Computed values

We ran DFT-r2SCAN on F at the Σ11 (113)[1-10] symmetric tilt grain boundary in fcc Ir (substituting on the most compressed Ir site, one solute atom per 0.86 nm²) (remark: this method missed its lab check) and found that its E_seg relative to a substitutional site in bulk Ir (negative if bound) is -0.23 eV.
When F at the metal/ceramic-type coincidence boundary joining Ir(111) to the Si-terminated (111) face of 3C-SiC (on the most loosely packed Ir site, 0.77 nm²/solute, 4:3 matched surface cells, rotated 30°, SiC strained by 1.9%/1.9%) is calculated with DFT-r2SCAN (remark: not checked against measurements; an idealized interface, with no sites tried inside the SiC; the solute relaxes over 1 Å off that site), the E_seg relative to a substitutional site in bulk Ir (negative if bound) is -1.74 eV.
We ran DFT-r2SCAN on W at the Ir(111)/TiN(111) coincidence interface with Ti-terminated TiN (substitutional at the Ir site under greatest compression, 1.02 nm² per solute, 16:13 supercell matching, rotation 13.9°, in-plane strain in TiN of 0.8% and 0.8%) (remark: not checked against measurements; an idealized interface, with no sites tried inside the TiN) and found that its E_seg relative to a substitutional site in bulk Ir (negative if bound) is 0.31 eV.
We ran DFT-PBEsol on interfacial W in the Ir(111)/SiO₂(0001) coincidence interface (crystalline SiO₂, α-quartz structure, O-terminated) (A = 0.83 nm² per solute, coincidence lattice of 13:4 surface meshes, azimuthal rotation 13.9°, SiO₂ strained by -0.4% and -0.4%) (remark: not checked against measurements; an idealized interface, with no sites tried inside the SiO2; the partner has distorted) and found that its impurity segregation energy from substitutional solution in bulk iridium, energetically most favourable site (negative if bound) is -1.26 eV.
When Si at the Ir(111)/TaN(0001) coincidence interface with Ta-terminated WC-type TaN (A = 1.02 nm² per solute, coincidence lattice of 16:13 surface meshes, azimuthal rotation 13.9°, TaN strained by 2.7% and 2.7%) is calculated with RPBE (remark: not checked against measurements; an idealized interface, with no sites tried inside the TaN), the impurity segregation energy from substitutional solution in bulk iridium, energetically most favourable site (negative if bound) is -0.18 eV.
We ran r2SCAN+rVV10 on F impurity at the coincidence-matched Ir(111)/bilayer-graphene heterointerface (most stable interstitial site, one solute atom per 0.83 nm², matched at 13:16 surface cells, rotated by 13.9°, graphene strained by -0.5% and -0.5%) (remark: not checked against measurements; an idealized interface, with no sites tried inside the graphene) and found that its E_seg relative to a substitutional site in bulk Ir (negative if bound) is -3.65 eV.